Calculated properties

With DFT (PBEsol), we obtain for Ruddlesden-Popper Ca5Hf4O13 (stress-free, space group Cmc21, the ideal Ruddlesden-Popper cell's axes a ≤ b, single domain at 0 K and fixed strain) (remark: not checked against measurements) a static dielectric constant ε0 in the a direction of 24.2, a b-axis static k value of 24.2 and a static relative permittivity along the c axis of 25.7.